Calculated properties

Within r2SCAN+rVV10, the reaction In-O-H* + Sn(NMe2)4 → In-O-Sn(NMe2)3* + HNMe2 (next cycle's ligand exchange; following O-H* + InMe3 → O-InMe2* + CH4 and then O-InMe2* + H2O → O-InMe(OH)* + CH4 and then O-InMe(OH)* + H2O → O-In(OH)2* + CH4; the grafted In is bonded to one O and one OH of the surface) on α-cristobalite SiO<sub>2</sub>(101) surface with 4.9 single silanol groups/nm² (periodic cell with a 1.63 nm² cross section) (remark: the starting surface has a lower form) is found to have a TS bond length of the new H-N bond of 1.34 angstrom, a TS bond length of the new Sn-O bond of 2.25 angstrom, a TS bond length of the scissile O-H bond of 1.19 angstrom, a TS bond length of the scissile Sn-N bond of 2.15 angstrom and a lower bound on the imaginary frequency of the transition state of 985 cm^-1.

the HF<sub>2</sub>⁻-induced splitting of the Sn–O bond in a water-solvated tin silicate cluster (Sn(OH)<sub>3</sub>-OSi(OH)<sub>3</sub>) (3 additional explicit water molecules, 1 M etchant, pathway in which the metal first binds the incoming group) was studied in LC-ωPBE-D3(BJ)/SMD//B3LYP-D4 (remark: this method missed its lab check; includes the metal's uptake of water; the metal may hold too few waters; forms with a further bridge, which can be much lower, were left out), where its ΔG(isolated reactants → TS2) at 25 °C (Sn-F formation and 2 H transfers in TS2) equals -28.2 kJ mol⁻¹, its ΔG(IM2) relative to isolated reactants (bond unbroken, new metal-bound group other than H₂O, T = 25 °C) equals -69.5 kJ mol⁻¹ and its ΔG‡ for Sn-O bond cleavage via TS3 measured from the separated reactants at 25 °C equals -47.4 kJ mol⁻¹.

the reaction MoH2Cp2* → MoH2(Cp)* + (Cp)* on Si-terminated tetragonal MoSi2(112) precovered with 4.8 CH3 per nm² (1.65 nm² cell) was studied in harmonic transition-state theory on r2SCAN+rVV10//rev-vdW-DF2 (remark: the same calculation in rev-vdW-DF2 missed its lab check on clean surfaces' barriers; the surface itself rearranges; the layer rearranges into a higher form than its reference, and a lower one may exist; DFT didn't follow the whole path; may be too fast, as any rise to the separated fragments isn't counted), where its log₁₀ of the forward rate constant k<sub>f</sub> (s⁻¹) at 200 °C equals -16.5, its log₁₀ of the forward rate constant k<sub>f</sub> (s⁻¹) at 300 °C equals -11.4, its log₁₀ of the forward rate constant k<sub>f</sub> (s⁻¹) at 400 °C equals -7.8 and its decadic logarithm of the reactive sticking coefficient at 300 °C in the absence of blocking by the layer equals -24.6.

Within r2SCAN meta-GGA, W on In's site next to a vacancy of Ga in InGaZnO4 (P2/m) (with its cations ordered, on the In site with 6 O neighbours at a mean 2.19 Å, net spin 1 μB at charge +1 and 0 μB at charge 0, in a metastable form at charge +1) (remark: the same atoms are lower as another defect; such values missed their lab check) is found to have a Franck–Condon shift d<sub>FC</sub> in charge state +1, from the geometry of charge state 0 of 0.44 eV, a Huang–Rhys factor S for relaxation in charge state +1 from the geometry of charge state 0 of 11, an effective vibrational quantum ħΩ at charge +1 along the generalized coordinate Q between charge states +1 and 0 of 24 meV, a Franck–Condon shift d<sub>FC</sub> in charge state 0, from the geometry of charge state +1 of 0.49 eV, a Huang–Rhys factor S for relaxation in charge state 0 from the geometry of charge state +1 of 13 and an effective vibrational quantum ħΩ at charge 0 along the generalized coordinate Q between charge states +1 and 0 of 26 meV.

Within RPBE, substitutional cobalt on the tantalum site in rock-salt TaC (remark: not checked against measurements) is found to have a one third of the trace of the isotropic elastic dipole tensor, Tr(P)/3 (positive if the defect expands the lattice) of -3.9 eV.

Within r2SCAN with semicore states, an O atom (bonded to 3 Ga at 1.80 to 1.95 Å) in amorphous Ga-Zn-O with Ga:Zn = 5:1 (defect-free quenched configuration #7) (remark: such values missed their lab check; a learned potential made the glass) is found to have a ¹⁷O quadrupole coupling constant (C_Q) of 5.24 MHz.

Cu_4 on Si(100)-(2×1) fully terminated by Cl at one Cl per dimer atom (lowest-lying isomer found, unreacted with the support) was studied in r2SCAN+rVV10 (remark: this method missed its lab check; an atom lies within the surface; rests on an intact structure that is metastable against reacting with the surface), where its fragmentation energy into adsorbed clusters of 2 and 2 atoms equals 0.88 eV.

gaseous SnMe3(NiPr2)⁺ (doublet, cation of: (diisopropylamido)trimethyltin) was studied in ωB97X-D3(BJ), where its distance between the central Sn atom and a coordinating C atom equals 2.112 angstrom, its Sn–N interatomic distance equals 2.184 angstrom, its θ<sub>min</sub>(C–Sn–C) equals 114 deg, its largest C–Sn–C bond angle equals 117 deg, its min ∠C-Sn-N equals 97 deg and its maximum C–Sn–N valence angle equals 111 deg.

Cr adatom on freestanding monolayer 1T-HfS<sub>2</sub> was studied in rev-vdW-DF2 (remark: such values missed their lab check), where its (+2/+1) defect level above the top of the valence band equals -0.04 eV, its (+2/+1) defect level below the bottom of the conduction band equals 1.26 eV, its vacuum-referenced (+2/+1) charge transition level equals -6.56 eV, its (+1/0) defect level above the top of the valence band equals 0.92 eV, its (+1/0) defect level below the bottom of the conduction band equals 0.31 eV and its vacuum-referenced (+1/0) charge transition level equals -5.60 eV.

An In atom (bonded to 6 O; 3.10 Å from the defect) at interstitial H (charge -1; as a hydroxyl; nearest metals Ga at 2.3 Å, Ga at 2.5 Å, Ga at 2.5 Å, Ga at 2.6 Å and Ga at 2.7 Å) in a-InGaZnO (In:Ga:Zn = 1:4:1) was studied in HSE06 on r2SCAN geometries (remark: such values missed their lab check, which had only other elements; a learned potential made the glass; it may ionize in a larger cell; metals trap two of the electrons, and in HSE06 such forms are almost never as stable as charge +1), where its C_Q(¹¹⁵In) equals -90 MHz.

Within RPBE, an isolated Fe adatom on W(110) (remark: the same calculation in r2SCAN+rVV10 missed its lab check on metal adatoms) is found to have an adsorption energy relative to the free atom (negative = bound) of -4.092 eV.

the Ta-O bond-breaking step in wet etching of Ta<sub>2</sub>O<sub>5</sub> (modeled by the TaO(OH)<sub>2</sub>-OTaO(OH)<sub>2</sub> cluster) by liquid water (hydrolysis in pure water, 2 additional explicit water molecules) was studied in ωB97M-V/SMD//B3LYP-D4 (remark: this method missed its lab check; the change with temperature is unreliable; rough, as its top isn't a saddle; the metal has fewer neighbors than in many solids, so may react far more easily than its film; the metal may hold too few waters; ωB97M-V's barriers on metals are below measured ones; forms with a further bridge, which can be much lower, were left out), where its Gibbs free energy barrier at 80 °C (largest rise from the reactants or any preceding minimum) equals 54.0 kJ mol⁻¹, its log10 of the per-bond transition state theory rate in s⁻¹ at 80 °C in pure H2O equals 4.9, its Gibbs free energy barrier at 160 °C (largest rise from the reactants or any preceding minimum) equals 54.6 kJ mol⁻¹ and its log10 of the per-bond transition state theory rate in s⁻¹ at 160 °C in pure H2O equals 6.4.

Within r2SCAN+rVV10, the band of the antisymmetric C-H stretch of CH3 bonded to N (2 modes per cell) at the reacting site after the step NMe2* → NMe* + CH3* (earlier: NMe2 is adsorbed alone) on clean Ru(0001) (lateral cell size 1.0 nm²) (remark: such values missed their lab check in r2SCAN+rVV10; the product may have lower forms) is found to have a minimum harmonic wavenumber among the band's modes of 3056 cm^-1 and an ω<sub>harm</sub> (highest mode of the band) of 3067 cm^-1.

V_O with added S near the a-HfO<sub>2</sub>/a-InGa<sub>3</sub>Zn<sub>2</sub>O<sub>8</sub> interface (0.7 Å into the a-InGa<sub>3</sub>Zn<sub>2</sub>O<sub>8</sub> from interface 1) was studied in TASK (remark: one site in one model; a metastable level in HSE06; the glass itself may hold the carrier; includes a wider rearrangement of the stack; an unsure charge correction; the same calculation in HSE06 missed its lab check), where its thermodynamic transition level ε(+6/+5) relative to the valence band maximum of amorphous InGa<sub>3</sub>Zn<sub>2</sub>O<sub>8</sub> equals 2.61 eV.

The ligand transfer F* + AlCl(CH3)2 → Cl* + AlF(CH3)2, which hands Cl to a top In atom (originally bonded to 6 F; already with 2 Cl in place of as many F) on InF<sub>3</sub>(01-12) surface (lateral cell area of 1.17 nm²) was studied in r2SCAN+rVV10 (remark: the ligand ends on another atom), where its product Cl-In separation across the intended bond equals 4.50 angstrom.

Vacancy-assisted cadmium migration in Mo<sub>3</sub>Al (No. 223) (on the Mo sublattice, in a pair with one Mo vacancy) was studied in optB86b-vdW on r2SCAN geometries (remark: the same calculation in r2SCAN missed its lab check; an upper bound), where its activation energy of diffusion at a fixed vacancy concentration equals 2.27 eV.

An O atom (bonded to 2 In and 1 Ga; 2.94 Å from the defect) at an O vacancy holding two H (charge 0; as two H on metals; the missing O was bonded to 1 In and 2 Ga; nearest metals Ga at 2.0 Å, Ga at 2.2 Å, In at 2.3 Å, Ga at 2.8 Å and Ga at 3.5 Å) in amorphous In-Ga-O with In:Ga = 1:2 was studied in r2SCAN meta-GGA (remark: not checked against measurements; a learned potential made the glass; with the core hole its sign may differ), where its initial-state O 1s core-level binding energy shift relative to the O average in the defect-free film equals -0.37 eV and its O 1s binding energy shift without final-state effects, relative to the same atom in the absence of the defect equals 0.11 eV.

the ligand-exchange pathway from GeCl(CH<sub>3</sub>)<sub>3</sub> + Al(CH<sub>3</sub>)<sub>3</sub> to Ge(CH<sub>3</sub>)<sub>4</sub> + Al(CH<sub>3</sub>)<sub>2</sub>Cl in the gas phase was studied in CCSD(T)//ωB97X-D3(BJ) (remark: not checked against measurements), where its reaction enthalpy ΔH<sub>r</sub> (298 K) equals -70.9 kJ mol⁻¹.

Within binary-encounter-Bethe (BEB) theory on G0W0 levels//ωB97X-D3(BJ), gaseous TeMe(SiH3) (name: methyl(silyl)tellurium) (remark: not checked against measurements) is found to have an electron energy at the ionization cross section maximum of 56 eV.

The ligand transfer Cl* + Ga(CH3)3 → CH3* + GaCl(CH3)2, which hands CH3 to a top Cu atom (originally bonded to 3 Cl) on CuCl(110) surface (lateral cell area of 1.60 nm²) was studied in r2SCAN+rVV10 (remark: not checked against measurements; other bonds change too; the whole slab distorted, so it may not be the real surface), where its final-state energy before desorption, relative to the separated reactants equals -0.50 eV.

the ligand-exchange pathway from MoOCl<sub>3</sub> + SiH<sub>2</sub>Cl<sub>2</sub> to MoH(O)Cl<sub>2</sub> + SiHCl<sub>3</sub> in the gas phase was studied in ωB97M-V//ωB97X-D3(BJ), where its ratio of the Eckart tunneling-corrected to the uncorrected rate constant for the highest TS at 100 °C equals 1, its ratio of the Eckart tunneling-corrected to the uncorrected rate constant for the highest TS at 200 °C equals 1, its ratio of the Eckart tunneling-corrected to the uncorrected rate constant for the highest TS at 300 °C equals 1 and its ratio of the Eckart tunneling-corrected to the uncorrected rate constant for the highest TS at 400 °C equals 1.

2D SiSe (monolayer, SnS prototype) (relaxed from a polar start) was studied in DFT-LDA (remark: not checked against measurements; the polarization's branch is taken from another method; another form is lower than the polar one), where its 2D polarization (in-plane) equals 372 pC/m and its Z<sub>eff</sub> per metal atom over its polar displacement equals 6.3 e.

anatase TiO2 with 2 Zn for Ti and 4 Sb for Ti in 12 formula units (lowest arrangement found, stress-free, space group Cc) was studied in r2SCAN+rVV10 (remark: not checked against measurements), where its calculated band gap equals 3.3 eV.

Within PBEsol on r2SCAN geometries, vacancy-assisted potassium migration in Ti<sub>2</sub>AlC (No. 194) (on the Al sublattice, in a pair with one Al vacancy) (remark: not checked against measurements; a structure wasn't relaxed in its final electronic state) is found to have a vacancy–solute binding energy, positive for attraction of 0.30 eV.